Computed values

According to transition-state theory on optB88-vdW//r2SCAN+rVV10, the reaction [C5H7O2]* + Mo(C6H6)2 → [C5H7O2]Mo(C6H6)* + C6H6 at a full inhibitor layer of acetylacetone (enol) (bound by Hacac + OH* → C5H7O2* + H2O; 3.6 per nm²) on a-Al2O3 (7.2 OH/nm²) (1.11 nm² surface unit cell, gas-phase pressure of 10 Pa) (remark: not checked against measurements; a structure isn't fully relaxed; from a constrained structure, not a true saddle; one patch of a glass that a learned potential made; the slab has a lower form; the top may be a constrained point on the way into the layer; the true top may be higher; with estimated vibrations) has a base-10 logarithm of the reactive sticking coefficient, 250 °C of -12.5.